compound, space group, case, theory, result
Mg2Sn2As3, "R3m, no. 160", "(11-20)-oriented surface, film thickness 10.1 Å", PBE, γ_surf 0.34 J/m²
B2 MgAg, Pm-3m, "Cd substituting for Mg, 1 in 16", PBE, energy of substitution 0.33 eV